Simulation summary

At the PBE+D4 level, the (11-20) surface of Al5P2As3 (R3m) (6.0 Å film) (remark: doubtful: it includes the strain energy of another functional's geometry) shows a surface energy γ of 1.07 J m⁻². According to GGA-PBEsol, the (11-20) surface of Si2CGe (R3m) (8.4 Å film) (remark: doubtful: the cells may differ in a second way, such as a distortion that only some of them made, so their differences needn't come from the stated change) has a surface energy γ of 0.63 J m⁻². According to r2SCAN+rVV10, the (111) surface plane of L12 Fe3Ga (slab thickness = 8.3 Å) (remark: doubtful: it includes the strain energy of another functional's geometry) has a surface energy γ of 2.33 J m⁻². According to GGA-PBEsol, the (0001) surface plane of α-Co (slab thickness = 14.1 Å) (remark: doubtful: it includes the strain energy of another functional's geometry) has a surface energy γ of 2.53 J m⁻². As measured, Co (β (HCP), P63/mmc) has a mean surface energy of 2.1 J/m². At the r²SCAN level, the (100) surface of LuNi2B2C (I4/mmm) (5.2 Å film) (remark: doubtful: it includes the strain energy of another functional's geometry) shows a surface energy γ of 2.50 J m⁻². At the GGA-PBE level, the (001) surface plane of MnP-type NiGe (slab thickness = 11.5 Å) (remark: doubtful: it includes the strain energy of another functional's geometry) shows a surface energy γ of 1.40 J m⁻². According to rigid-ion Morse (force field), the (0001) surface of ilmenite-type ZnSnO3 (R-3) (19.1 Å film) has a surface energy γ of 0.87 J m⁻². At the PBE+D3(BJ) level, the (11-20) surface plane of MgGeN2 (P3m1) (slab thickness = 8.1 Å) (remark: doubtful: it includes the strain energy of another functional's geometry) shows a surface energy γ of 1.50 J m⁻². According to r2SCAN+D3(BJ), the (11-20) surface of Sr2N (R-3m) (7.6 Å film) has a surface energy γ of 0.71 J m⁻². According to RPBE, the (11-20) surface plane of TaSi3C4 (P3m1) (slab thickness = 7.8 Å) (remark: doubtful: it includes the strain energy of another functional's geometry) has a surface energy γ of 2.07 J m⁻². At the vdW-DF-C09 level, the (11-20) surface plane of Y2In (P63/mmc) (slab thickness = 5.3 Å) shows a surface energy γ of 1.23 J m⁻². At the GGA-PBE level, the (11-20) surface plane of SrCdZnAs2 (P3m1) (slab thickness = 8.6 Å) (remark: doubtful: it includes the strain energy of another functional's geometry) shows a surface energy γ of 0.51 J m⁻². At the BLYP level, the (100) surface plane of rutile WO2 (P42/mnm) (slab thickness = 5.0 Å) (remark: doubtful: it includes the strain energy of another functional's geometry) shows a surface energy γ of 1.62 J m⁻². According to r2SCAN+rVV10, the (100) surface of Ti2BC (P21/m) (13.1 Å film) has a surface energy γ of 1.98 J m⁻². At the GGA-PBE level, the (100) surface plane of ScTaB2 (Pmn21) (slab thickness = 9.4 Å) (remark: doubtful: it includes the strain energy of another functional's geometry) shows a surface energy γ of 2.57 J m⁻². According to GGA-PBE, the (11-20) surface plane of w-BN (slab thickness = 7.6 Å) (remark: doubtful: it includes the strain energy of another functional's geometry) has a surface energy γ of 2.21 J m⁻². According to PET-OMat-S (machine-learned potential), the (110) surface plane of CsCl-type FeAl (slab thickness = 6.0 Å) has a surface energy γ of 1.96 J m⁻². At the GGA-PBE level, the (001) surface of Ru2GeSi (P21) (14.5 Å film) shows a surface energy γ of 2.11 J m⁻². At the GGA-PBEsol level, the (100) surface plane of ordered Ta0.5Nb0.5Te4 (P422) (slab thickness = 6.5 Å) shows a surface energy γ of 0.17 J m⁻². According to GGA-PBEsol, the (010) surface plane of CuAuTe (Cmcm) (slab thickness = 8.9 Å) has a surface energy γ of 0.29 J m⁻². At the EAM (force field) level, the (110) surface of Al (Fm-3m) (8.5 Å film) shows a surface energy γ of 1.03 J m⁻². Measurements on Al (fcc, Fm-3m) find a mean surface energy of 1.1 J/m². According to GGA-PBE, the (100) surface plane of o-HfO2 (Pca21) (slab thickness = 7.9 Å) has a surface energy γ of 1.19 J m⁻². According to MACE-MPA-0 (machine-learned potential), the (11-20) surface plane of NiAuSn2 (P-3m1) (slab thickness = 6.3 Å) has a surface energy γ of 0.79 J m⁻². According to MACE-MPA-0 (machine-learned potential), the (111) surface of GdPd3 (Pm-3m) (4.7 Å film) has a surface energy γ of 1.21 J m⁻².